{"compound": "aluminum nitride AlN", "space_group": "P63mc, no. 186", "system": "ordered alloy with Sc on 1 of 4 Al sites, wurtzite structure, neutral Al3ScN4 cell of symmetry P3m1, Sc fills whole (0001) planes", "method": "RPBE", "average cell edge a reduced to the host unit cell [Å]": 3.235, "mean cell parameter c, normalised to the host cell [Å]": 5.200}
{"compound": "gallium nitride GaN", "space_group": "P63mc, no. 186", "system": "ordered alloy with Sc on 1 of 6 Ga sites, wurtzite structure, neutral Ga5ScN6 cell of symmetry P31m", "method": "RPBE", "average cell edge a reduced to the host unit cell [Å]": 3.300, "mean cell parameter c, normalised to the host cell [Å]": 5.305}